DFT results

RPBE on r2SCAN geometries predicts that the recoil ejection of Br from the surface of Si(100)-(2×1), with one H on each dimer atom, then modified (H replaced by Br: 3.4 per nm²) (kick along the outward normal to the Br atom, which has 1 Br-Si bond to the surface and is outermost, 1.18 nm² cell at 0 K) (remark: the same calculation in r2SCAN missed its lab check on differences between elements' cohesive energies) has a frozen-atom removal energy (to take neutral Br far away with every atom frozen) of 3.33 eV.